Simulation summary

the aqueous cleavage of the Ga-Sb bond of GaCl2(H2O)-SbH2 (a cluster model of GaSb) by HF, 3 further explicit waters, etchant at 1 mol/L, a path on which the metal first binds the new group | ωB97M-V/SMD//B3LYP-D4 (remark: this method missed its lab check; includes the metal's uptake of water; the metal may hold too few waters) | ΔEel(separated reactants → product complex): -45.6 kJ mol⁻¹
the aqueous conversion of [Sb(C2H3O2)(OH)2(H2O)] (seesaw, singlet, ligand bound by 1 carboxyl O) to [Sb(C2H3O2)(OH)2] (trigonal pyramidal, singlet, ligand bound by 1 carboxyl O), balanced by liquid water; ligand, in any protonation state: acetate | LC-ωPBE-D3(BJ)/SMD//B3LYP-D4 with no outer waters (remark: not checked against measurements) | standard Gibbs free energy change at 25 °C: -9.8 kJ mol⁻¹